Computed values

Ga₅AlSb₆ [P2], neutral vacant Ga site (VGa) (site 3 of 3), 24-atom cell
functional: GGA-PBE
remark: doubtful: it relaxed to a cell whose proportions differ from the given one's by over 8%
calculated gap between the highest occupied and lowest unoccupied levels: 0.000 eV

Ta₂Nb₄AsP₅ [Imm2], Zr at the Nb position (ZrNb) (site 4 of 4), 12.5% Zr
functional: GGA-PBEsol
calculated gap between the highest occupied and lowest unoccupied levels: 0.000 eV

In₃GaSe₂S₂ [P3m1], neutral vacant In site (VIn) (next to 1 In and 3 Se), 32-atom cell
functional: LDA
calculated gap between the highest occupied and lowest unoccupied levels: 0.000 eV

In₇GaAs₈ [Pm], Sn at the In position (SnIn) (site 1 of 7), 7.14% Sn
functional: r²SCAN
calculated gap between the highest occupied and lowest unoccupied levels: 0.000 eV

WMoS₂Te₂ [P-6m2], neutral vacant S site (VS), 24-atom cell
functional: HSEsol
remark: doubtful: the moment doesn't fit the electron count, so bands are partly filled on this k-mesh
calculated gap between the highest occupied and lowest unoccupied levels: 0.000 eV
total magnetization of the cell: 1.5 μ_B
largest local magnetic moment (spin contribution): 0.418 μ_B

Cd3SSeTe [P3m1]
functional: GGA-PBEsol
calculated gap between the highest occupied and lowest unoccupied levels: 0.000 eV

As2Te3 [C2/m], neutral Te interstitial, 30-atom cell
functional: r2SCAN+D3(BJ)-ATM
remark: doubtful
calculated gap between the highest occupied and lowest unoccupied levels: 0.420 eV

Na₂SrCdSb₂ [Pmc2₁], neutral vacant Sb site (VSb) (next to 2 Cd, 6 Na and 1 Sr), 24-atom cell
functional: r2SCAN+rVV10
calculated gap between the highest occupied and lowest unoccupied levels: 0.000 eV

chalcopyrite silver selenogallate, Sb at the Se position (SbSe), 25% Sb
functional: HSE
remark: doubtful: the step to a band edge, which was taken from another method's bands, may not hold here
calculated gap between the highest occupied and lowest unoccupied levels: 0.000 eV

In2Ga2Se3Te [P3m1], Sb substituting for Te, 1 in 4
functional: PBE+D3(BJ)
remark: doubtful: the moment doesn't fit the electron count, so bands are partly filled on this k-mesh
calculated gap between the highest occupied and lowest unoccupied levels: 0.000 eV

Hg2Zn4Se5Te [P3m1]
functional: HSE
calculated gap between the highest occupied and lowest unoccupied levels: 0.021 eV

TiNiGe [Pnma], neutral H interstitial, 24-atom cell
functional: LDA
calculated gap between the highest occupied and lowest unoccupied levels: 0.000 eV

diantimony tritelluride (Sb₂Te₃) [R-3m], Si at the Sb position (SiSb), 1 in 14
functional: revPBE+D3(BJ)
calculated gap between the highest occupied and lowest unoccupied levels: 0.000 eV

rutile NiF2 [P42/mnm], neutral F vacancy, 24-atom cell
functional: LDA+U
calculated gap between the highest occupied and lowest unoccupied levels: 0.061 eV

Al₆O [R-3m], Cl at the O position (ClO), 25% Cl
functional: PBE+D3(BJ)
calculated gap between the highest occupied and lowest unoccupied levels: 0.000 eV

Cd2Sn2AsP3 [C2]
functional: GGA-PBE
calculated gap between the highest occupied and lowest unoccupied levels: 0.041 eV
calculated widest band gap in the vicinity of the Fermi level: 0.227 eV

W4S3Se5 [P3m1], neutral W vacancy (site 2 of 4), 36-atom cell
functional: GFN1-xTB (tight binding)
calculated gap between the highest occupied and lowest unoccupied levels: 0.000 eV

Ga4P3As [Amm2], neutral P interstitial, 32-atom cell
functional: GGA-PBE
calculated gap between the highest occupied and lowest unoccupied levels: 0.000 eV

Mo₂SSe₃ [P3m1], Bi at the Mo position (BiMo) (next to 6 Se), 1 in 8
functional: PBE+D3(BJ)
calculated gap between the highest occupied and lowest unoccupied levels: 0.000 eV
calculated widest band gap in the vicinity of the Fermi level: 0.212 eV

BeZnO2 [I-42d], Au substituting for Zn, 1 in 10
functional: PBE0@PBE
calculated gap between the highest occupied and lowest unoccupied levels: 2.258 eV
total magnetization of the cell: 1 μ_B
largest local magnetic moment (spin contribution): 0.393 μ_B

Ge₃Si₃N₈ [C2], O at the N position (ON) (site 1 of 4), 6.25% O
functional: HSE06@PBE
calculated gap between the highest occupied and lowest unoccupied levels: 1.125 eV
largest local magnetic moment (spin contribution): 0.213 μ_B

HgTe [F-43m]
functional: r²SCAN
calculated gap between the highest occupied and lowest unoccupied levels: 0.000 eV

TiMoSeTe₃ [P3m1], neutral antisite Mo on the Ti sublattice (MoTi), 24-atom cell
functional: LDA
calculated gap between the highest occupied and lowest unoccupied levels: 0.000 eV

Si₂GeSn [Cm], neutral vacant Ge site (VGe) (next to 2 Ge and 2 Si), 36-atom cell
functional: revTPSS
calculated gap between the highest occupied and lowest unoccupied levels: 0.000 eV

Ta2O5 [Cmmm], N substituting for O (site 3 of 3), under +0.8% of biaxial strain in the (001) plane, 5% N
functional: r²SCAN
calculated gap between the highest occupied and lowest unoccupied levels: 1.699 eV

Sn4SeTe3 [C2/m], Al substituting for Sn (next to 2 Se and 4 Te), 25% Al
functional: WC
calculated gap between the highest occupied and lowest unoccupied levels: 0.000 eV

SnSi₃CGe₃ [R3m]
functional: GGA-PBE
calculated gap between the highest occupied and lowest unoccupied levels: 0.000 eV

Al₆P₅N [P31m], neutral vacant P site (VP) (site 2 of 2), 36-atom cell
functional: GGA-PBEsol
calculated gap between the highest occupied and lowest unoccupied levels: 0.000 eV

HfVO₄ [P2₁], neutral interstitial Li (Liᵢ), 24-atom cell
functional: PBE0
calculated gap between the highest occupied and lowest unoccupied levels: 1.950 eV
total magnetization of the cell: 5 μ_B
largest local magnetic moment (spin contribution): 1.403 μ_B

MgHgSe₂ [P3m1], neutral antisite Se on the Hg sublattice (SeHg), 36-atom cell
functional: LDA
calculated gap between the highest occupied and lowest unoccupied levels: 0.370 eV

WMoSe₂Te₂ [P3m1], As at the Se position (AsSe) (next to 3 W), 12.5% As
functional: rev-vdW-DF2
calculated gap between the highest occupied and lowest unoccupied levels: 0.000 eV

GeSb₂Se₄, neutral vacant Se site (VSe) (site 3 of 4) in a sheet, 28-atom cell
functional: LDA
calculated gap between the highest occupied and lowest unoccupied levels: 0.000 eV